Simulation summary

amorphous InGaZnO4 (cooled at 270 K/ps), Zn atom (bonded to 5 O; 3.82 Å from the defect) at interstitial H (charge -1; as H on metal; nearest metals Zn at 1.7 Å, In at 1.8 Å, Ga at 3.0 Å, Zn at 3.0 Å and Ga at 3.5 Å)
functional: HSE06 on r²SCAN geometries
remark: such values missed their lab check; a learned potential made the glass; usually not the lowest form at this charge
⁶⁷Zn NMR quadrupolar coupling parameter C_Q: 21.6 MHz